With HISS, we obtain for NiLaSi (I4_1md) a mean density of states in a window of roughly ±0.2 eV centred on EF of 0.507 states/eV per atom.
Calculations on Ag3Sr (R-3m) with DFT-HSE06 yield an average volume per atom of 25.9 Å³ per atom.
Calculations on C32H16B2Co2O8 (P-1) (+3.6% uniaxial strain along [100], other dimensions held) with r2SCAN+rVV10 (remark: doubtful: the cell isn't fully relaxed) yield a computed band gap of 2.00 eV.
Calculations on TlLaS2 (R-3m) with WC yield a conduction-band effective mass of 0.92 mₑ.
With DFT-HSE06, we obtain for ZnNi2AgSc4 (R-3m) an average volume per atom of 17.6 Å³ per atom.
With DFT-r2SCAN, we obtain for MnCdTe2 (Cm) (-1% biaxial strain in the (001) plane) a magnetization M of 0.00 μB/atom.
With DFT-r2SCAN, we obtain for ScSH (P-6m2) a polycrystalline shear modulus in the Voigt-Reuss-Hill approximation of 87.50 GPa, an E_VRH of 208.2 GPa, an elastic stiffness constant C11 of 234.8 GPa, an elastic stiffness constant C12 of 66.94 GPa and an elastic stiffness constant C13 of 38.15 GPa.
With DFT-HSE06, we obtain for SnCu2Zr (P6_3/mmc) (-2.4% biaxial strain in the (0001) plane) a mean density of states in a window of roughly ±0.2 eV centred on EF of 0.099 states/eV per atom.